{"compound": "hydroxylated (101) face of α-cristobalite (SiO2) bearing 4.9 Q³ silanols per nm²", "system": "etch step (*O)3Si(CF3) + HCl(g) → (*O)3SiCl + CHF3(g) (HCl replacing CF3), 1.63 nm² cell", "method": "rev-vdW-DF2//r2SCAN+rVV10", "remark": "not checked against measurements", "adsorption energy before reaction (negative if bound) [eV]": -0.37}